Within r2SCAN ΔSCF, Au_i in monoclinic HfO2 (P2_1/c) (charge +1, atom: Au with 6 O at 2.07 to 2.60 Å and 4 Hf at 2.65 to 2.83 Å, part of the defect) (remark: such values missed their lab check, which had only other elements; the frozen core may make Au's shifts too large) is found to have a core-level Au 4f binding-energy shift (relative to Au on Hf's site at charge -3) of 1.78 eV, an initial-state part of the Au 4f shift (relative to Au on Hf's site at charge -3) of 1.85 eV and a final-state (screening) part of the Au 4f shift (relative to Au on Hf's site at charge -3) of -0.07 eV.
Au on Si's site next to Sn on Si's site in diamond cubic Si (Fd-3m) (charge -1, atom: Au with 3 Si at 2.36 Å and 1 Sn at 2.64 Å, part of the defect) was studied in PBEsol ΔSCF on r2SCAN geometries (remark: such values missed their lab check, which had only other elements; the reference defect: the ground state's spin is unsure; one k-point can split like atoms by about 0.3 eV; the frozen core may make Au's shifts too large; less sure, as charge may have moved towards the hole), where its core-level Au 4f binding-energy shift (relative to Au on Si's site at charge -1) equals -0.15 eV.